Computed values

rev-vdW-DF2 predicts that the conversion of adsorbed ethylcyclopentadiene to surface-bound ethylcyclopentadienyl and atomic hydrogen on Ru(10-15) (EtCpH: 1-ethylcyclopentadiene) has a TS C···H distance (bond cleavage) of 1.47 angstrom, a ν_imag of the transition state (magnitude, slab frozen) of 849 cm-1, a net QTAIM charge on the adsorbate in the transition state of -0.28 e and a zero-point vibrational energy correction to the forward reaction barrier of -0.13 eV.